Computed values

crystal & space group & case & method & remark & result \\
\hline
rock-salt magnesium monoxide & - & B-for-Mg substitution next to a N-for-O substitution ($\mathrm{B_{Mg}}$–$\mathrm{N_{O}}$), charge -2, C4v symmetry, local vibrational mode: the only one, mainly a stretch of B-N & r2SCAN meta-GGA & - & share of the mode's kinetic energy (on the defect's N) 0.52; share of the mode's kinetic energy (on the defect's B) 0.47; angle of the motion from a ⟨100⟩ direction (for the defect's N) 0 degrees \\
zinc-blende GaAs & F-43m & Cu on Ga's site next to O on As's site, charge -1, C3v symmetry, local vibrational mode: the only one, 2-fold degenerate & r2SCAN meta-GGA & - & share of the mode's kinetic energy (on the defect's O) 0.92; share of the mode's kinetic energy (on a Ga 2.01 Å from the defect's O, the highest in share of 3 such) 0.02; share of the mode's kinetic energy (on a Ga 2.01 Å from the defect's O, the 2nd highest in share of 3 such) 0.02; share of the mode's kinetic energy (on a Ga 2.01 Å from the defect's O, the 3rd highest in share of 3 such) 0.02 \\
wurtzite zinc monoxide & P6$_3$mc, hexagonal & Ag-for-Zn substitution next to a Li interstitial defect ($\mathrm{Ag_{Zn}}$–$\mathrm{Li_{i}}$), charge 0, Cs symmetry, local vibrational mode: the 3rd highest of 6, in a phonon gap & r2SCAN meta-GGA & - & share of the mode's kinetic energy (on an Ag 2.52 Å from the defect's Li) 0.02 \\
wurtzite gallium mononitride & P6$_3$mc, hexagonal & Li-for-Ga substitution next to a Si-for-Ga substitution ($\mathrm{Li_{Ga}}$–$\mathrm{Si_{Ga}}$), charge 0, Cs symmetry, local vibrational mode: the 2nd highest of 11, mostly of atoms other than the defect's Si and Li & r2SCAN meta-GGA & may lie within the host's longitudinal optical band & share of the mode's kinetic energy (on an N 1.79 Å from the defect's Si, the highest in share of 3 such) 0.30; share of the mode's kinetic energy (on an N 1.79 Å from the defect's Si, the 2nd highest in share of 3 such) 0.25; share of the mode's kinetic energy (on an N 1.79 Å from the defect's Si, the 3rd highest in share of 3 such) 0.10; share of the mode's kinetic energy (on the defect's Si) 0.08; share of the mode's kinetic energy (on an N 1.97 Å from the defect's Li, the higher in share of 2 such) 0.05; share of the mode's kinetic energy (on an N 1.97 Å from the defect's Li, the lower in share of 2 such) 0.04 \\
molybdenite (moly disulfide) & P6$_3$/mmc, hexagonal & Nb-for-Mo substitution next to an O-for-S substitution ($\mathrm{Nb_{Mo}}$–$\mathrm{O_{S}}$), 2H polytype, at the measured lattice, charge -1, Cs symmetry, local vibrational mode: the 4th highest of 4, mostly of atoms other than the defect's O, in a phonon gap & r2SCAN meta-GGA & - & share of the mode's kinetic energy (on a Mo 2.06 Å from the defect's O, the higher in share of 2 such) 0.20; share of the mode's kinetic energy (on a Mo 2.06 Å from the defect's O, the lower in share of 2 such) 0.19; share of the mode's kinetic energy (on a Nb 2.08 Å from the defect's O) 0.18 \\
monoclinic ZrO2 & P21/c & N on O's site next to Y on Zr's site, charge +4, at a 3-fold site of O, C1 symmetry, local vibrational mode: the 3rd highest of 3 & r2SCAN meta-GGA & the structure may be metastable in r2SCAN & share of the mode's kinetic energy (on an O 1.25 Å from the defect's N) 0.45; share of the mode's kinetic energy (on an O 1.27 Å from the defect's N) 0.40; share of the mode's kinetic energy (on the defect's N) 0.14 \\
α-SnO & P4/nmm & interstitial H next to interstitial H, charge 0, C4v symmetry, local vibrational mode: the 2nd highest of 3, mainly a rattling of the whole H2 molecule & r2SCAN meta-GGA & - & share of the mode's kinetic energy (on one of the defect's two H) 0.52; share of the mode's kinetic energy (on the other of the defect's two H) 0.46; angle of the motion from the c axis (for one of the defect's two H) 1 degrees \\
rutile tin(IV) oxide & P4$_2$/mnm, tetragonal & In-for-Sn substitution next to a N-for-O substitution ($\mathrm{In_{Sn}}$–$\mathrm{N_{O}}$), charge +3, C1 symmetry, local vibrational mode: the highest of 2 found about its light atoms & r2SCAN meta-GGA & - & share of the mode's kinetic energy (on the defect's N) 0.54; share of the mode's kinetic energy (on an O 1.35 Å from the defect's N) 0.34; share of the mode's kinetic energy (on an O 1.38 Å from the defect's N) 0.12; angle of the motion from the c axis (for the defect's N) 53 degrees \\